DFT results

We ran r2SCAN on Pb5CdSe3S3 (P4/mmm) and found that its volume is 27 A^3/atom.
We ran r2SCAN on Mg6NiGa2 (P-62m) and found that its volume is 19 A^3/atom.
We ran PBEsol on Hf5CrCo4 (P4/mmm) and found that its magnetization M is 0.3 μB per atom.
We ran PET-OMat-S (machine-learned potential) on HfTiRuCo (P4mm) and found that its frequency of the lowest Γ-point optical mode (negative values denote imaginary frequencies) is 110.9 cm^-1.